DFT results

crystal & symmetry & functional & result \\
\hline
SnPdNiAu & P3m1, no. 156 & SevenNet-l3i5 (machine-learned potential) & bulk modulus B 95 GPa \\
LiPtSc$_{2}$ & Fm$\bar{3}$m, no. 225 & GGA-PBE & atomic volume 18.0 A^3/atom \\